Relaxed structures from a DFT study of these cases:
- solid Sc(C17H29)(C8H8); molecular crystal, hypothetical packing copied from the Y analogue
- gaseous Sc(C17H29)(C8H8); hypothetical packing copied from the Y analogue

They can include metastable forms, forms that only their symmetry keeps from distorting, and reference structures, such as a clean host or a free molecule. Many lattices were held, and may come from another functional.

The crystal (Sc(C17H29)(C8H8)), relaxed in rev-vdW-DF2 with the lattice free:
{"group": "P2_1/c", "cell": {"a": 10.007, "b": 21.252, "c": 13.05, "beta": 130.08}, "sites": [["C", "4e", 0.0077, 0.5731, 0.1768], ["C", "4e", 0.0358, 0.1877, 0.3719], ["C", "4e", 0.045, 0.6175, 0.0197], ["C", "4e", 0.0616, 0.1226, 0.4337], ["C", "4e", 0.1062, 0.6038, 0.6698], ["C", "4e", 0.2508, 0.5318, 0.5198], ["C", "4e", 0.2536, 0.1087, 0.5478], ["C", "4e", 0.2554, 0.2462, 0.2093], ["C", "4e", 0.2624, 0.2127, 0.798], ["C", "4e", 0.2795, 0.6067, 0.8148], ["C", "4e", 0.2812, 0.5553, 0.8994], ["C", "4e", 0.2813, 0.6704, 0.8721], ["C", "4e", 0.2971, 0.6969, 0.5184], ["C", "4e", 0.3033, 0.0425, 0.1925], ["C", "4e", 0.3051, 0.7368, 0.609], ["C", "4e", 0.3231, 0.0647, 0.6531], ["C", "4e", 0.3786, 0.2226, 0.199], ["C", "4e", 0.3899, 0.5054, 0.6622], ["C", "4e", 0.3967, 0.1794, 0.9151], ["C", "4e", 0.3971, 0.1299, 0.5592], ["C", "4e", 0.4205, 0.6737, 0.5081], ["C", "4e", 0.4395, 0.7297, 0.226], ["C", "4e", 0.4454, 0.5988, 0.8317], ["C", "4e", 0.4833, 0.5329, 0.3425], ["C", "4e", 0.4927, 0.5565, 0.772], ["H", "4e", 0.0028, 0.1126, 0.8303], ["H", "4e", 0.0028, 0.1503, 0.5628], ["H", "4e", 0.0067, 0.0252, 0.3614], ["H", "4e", 0.0386, 0.5694, 0.985], ["H", "4e", 0.0639, 0.0754, 0.2853], ["H", "4e", 0.0824, 0.558, 0.6222], ["H", "4e", 0.0852, 0.2257, 0.4458], ["H", "4e", 0.1011, 0.6402, 0.6071], ["H", "4e", 0.1041, 0.6961, 0.2119], ["H", "4e", 0.1044, 0.191, 0.3318], ["H", "4e", 0.1211, 0.2335, 0.123], ["H", "4e", 0.1328, 0.2012, 0.7639], ["H", "4e", 0.1473, 0.5813, 0.2613], ["H", "4e", 0.1554, 0.5626, 0.5103], ["H", "4e", 0.1588, 0.6759, 0.8551], ["H", "4e", 0.1649, 0.5602, 0.8911], ["H", "4e", 0.1677, 0.676, 0.4438], ["H", "4e", 0.179, 0.0074, 0.9482], ["H", "4e", 0.1808, 0.7395, 0.5888], ["H", "4e", 0.1837, 0.6283, 0.1023], ["H", "4e", 0.1971, 0.0219, 0.1857], ["H", "4e", 0.2463, 0.0396, 0.6722], ["H", "4e", 0.2466, 0.0812, 0.1192], ["H", "4e", 0.283, 0.5074, 0.8689], ["H", "4e", 0.2925, 0.7102, 0.8243], ["H", "4e", 0.3143, 0.5588, 0.4899], ["H", "4e", 0.3167, 0.1969, 0.1055], ["H", "4e", 0.3461, 0.148, 0.9495], ["H", "4e", 0.3636, 0.6394, 0.4272], ["H", "4e", 0.3837, 0.5569, 0.2468], ["H", "4e", 0.3881, 0.6738, 0.981], ["H", "4e", 0.3888, 0.1646, 0.4939], ["H", "4e", 0.3957, 0.7083, 0.2762], ["H", "4e", 0.3975, 0.5606, 0.0056], ["H", "4e", 0.3992, 0.0632, 0.2929], ["H", "4e", 0.4172, 0.5032, 0.3673], ["H", "4e", 0.4416, 0.0689, 0.0786], ["Sc", "4e", 0.4484, 0.1674, 0.7585]]}

A free molecule (25 C, 37 H and 1 Sc atoms), relaxed in rev-vdW-DF2:
63
pbc="F F F"
H 2.41 -0.799 3.148
H 3.97 0.039 3.023
H 3.376 -0.947 1.658
H 2.819 2.188 3.667
H 1.231 1.369 3.713
H 1.458 2.811 2.691
H 3.722 1.17 0.162
H 4.255 2.064 1.612
H 2.927 2.698 0.617
H -1.064 -2.563 2.385
H -2.534 -3.253 1.682
H -1.069 -3.086 0.68
H -3.72 -0.559 -0.406
H -2.687 -1.891 -0.992
H -3.938 -2.191 0.239
H -3.738 -1.252 2.554
H -2.215 -0.487 3.088
H -3.32 0.394 2.011
H -2.739 0.023 -2.059
H -1.546 0.953 -2.981
H -3.168 1.626 -2.698
H -3.675 2.881 -0.641
H -3.684 1.313 0.187
H -2.697 2.644 0.834
H -0.305 2.846 -2.084
H -0.886 3.689 -0.616
H -1.912 3.606 -2.067
H 2.951 -2.958 0.132
H 0.973 -3.902 -0.344
H 4.072 -1.158 -0.605
H -0.709 -3.438 -1.769
H 3.67 0.463 -2.107
H -1.092 -1.838 -3.301
H 1.992 0.927 -3.532
H 0.038 -0.051 -4.048
H 0.445 -1.243 2.1
H 0.867 2.343 -0.279
C 3.071 -0.255 2.457
C 1.945 1.896 3.061
C 3.376 1.774 1.013
C -1.669 -2.607 1.468
C -3.182 -1.466 -0.105
C -2.908 -0.598 2.24
C -2.358 1.031 -2.244
C -3.047 2.161 -0.092
C -1.188 3.045 -1.456
C 2.381 0.993 1.884
C -2.173 -1.215 1.026
C -1.85 1.737 -0.971
C 2.461 -2.484 -0.722
C 1.213 -3.08 -1.022
C 3.164 -1.346 -1.184
C 0.156 -2.786 -1.914
C 2.915 -0.327 -2.133
C -0.086 -1.778 -2.879
C 1.859 -0.034 -3.026
C 0.623 -0.645 -3.343
C 0.233 -0.436 1.404
C 0.452 1.439 0.16
C 1.118 0.633 1.117
C -0.991 -0.293 0.671
C -0.854 0.917 -0.124
Sc 0.86 -0.705 -0.94

A free molecule (25 C, 37 H and 1 Sc atoms), relaxed in rev-vdW-DF2:
63
pbc="F F F"
H -1.555 -4.277 2.081
H -0.872 -3.936 0.478
H -2.265 -2.992 1.066
H -1.189 -2.749 4.008
H -1.939 -1.401 3.111
H -0.316 -1.213 3.822
H 1.661 -2.494 2.855
H 1.433 -3.586 1.466
H 0.756 -4.021 3.063
H 1.524 2.125 2.588
H 1.979 3.603 1.728
H 0.333 2.941 1.541
H 2.349 2.42 -1.665
H 0.861 3.154 -1.013
H 2.46 3.745 -0.499
H 3.972 2.338 0.925
H 3.379 0.809 1.631
H 3.805 0.884 -0.092
H 1.237 0.836 -4.205
H 0.773 1.802 -2.784
H -0.352 0.6 -3.442
H 3.198 -0.421 -3.422
H 3.235 0.731 -2.075
H 3.282 -1.015 -1.74
H 1.258 -1.608 -4.087
H -0.177 -1.782 -3.054
H 1.383 -2.502 -2.554
H -1.561 3.458 -1.177
H -1.989 1.989 -2.807
H -1.799 3.472 1.058
H -2.794 -0.107 -2.9
H -2.596 2.009 2.578
H -3.587 -1.572 -1.379
H -3.519 -0.033 2.473
H -3.926 -1.513 0.844
H 0.574 0.334 2.405
H -0.164 -2.314 -0.932
C -1.321 -3.47 1.368
C -0.99 -1.919 3.312
C 0.952 -3.184 2.372
C 1.395 2.673 1.644
C 1.887 2.842 -0.765
C 3.351 1.447 0.734
C 0.707 0.808 -3.238
C 2.845 -0.243 -2.393
C 0.914 -1.634 -3.042
C -0.365 -2.457 2.016
C 1.895 1.869 0.423
C 1.303 -0.307 -2.354
C -2.088 2.574 -0.809
C -2.36 1.644 -1.84
C -2.241 2.586 0.597
C -2.876 0.329 -1.901
C -2.748 1.672 1.549
C -3.378 -0.589 -0.949
C -3.317 0.379 1.482
C -3.576 -0.556 0.452
C 0.536 -0.07 1.396
C 0.155 -1.455 -0.349
C 0.002 -1.337 1.054
C 1.059 0.59 0.234
C 0.821 -0.305 -0.888
Sc -1.412 0.4 0.002
